LaSeCl(100) surface (space group #62), film 11.3 angstroms in thickness; SevenNet-l3i5 (machine-learned potential); surface energy per unit area: 0.57 J m⁻²
MgPd6Ga8(0001) surface (space group #148), film 10.3 angstroms in thickness; r2SCAN; surface energy per unit area: 1.22 J m⁻²
Ca2LaZn3(101) surface (space group #123), film 10.3 angstroms in thickness; r2SCAN; surface energy per unit area: 0.98 J m⁻²
V4Cr5(110) surface (space group #139), film 6.1 angstroms in thickness; mBEEF (remark: doubtful: it includes the strain energy of another functional's geometry); surface energy per unit area: 3.07 J m⁻²